formula; case; theory; remark; d_min(Pb–X), X = any neighbouring atom [Å]
an extra Pb atom in amorphous InGaZnO4; charge +4, mean over cells' lowest sites; r2SCAN; "this method missed its lab check; a learned potential made the glass"; 2.10